Simulation summary

| crystal | case | functional | lowest silicon–carboxyl oxygen Wiberg bond order | maximum Si–O(carboxyl) Wiberg bond index (WBI) | Wiberg bond index (WBI) between Si and the hydroxo ligand |
|---|---|---|---|---|---|
| [Si(C2O4)(OH)4]²⁻ anion in water | octahedral, singlet, ligand bound by 2 carboxyl O; ligand, in any protonation state: oxalate | ωB97M-V/SMD//B3LYP-D4 with no outer waters | 0.36 | 0.37 | 0.59 |